{"formula": "bilayer heterojunction with a BN top layer and a polar CuInP₂Se₆ bottom layer", "case": "√7×√7 on 1×1 cells, rotated by 19°, the polar layer strained to fit", "xc": "r2SCAN+rVV10", "remark": "not checked against measurements", "in-plane biaxial strain of the CuInP₂Se₆ layer [%]": 3.01, "magnitude of the electrostatic potential step across a lone CuInP2Se6 layer on this lattice [V]": 0.375, "in-plane biaxial strain of the BN layer [%]": 0.00}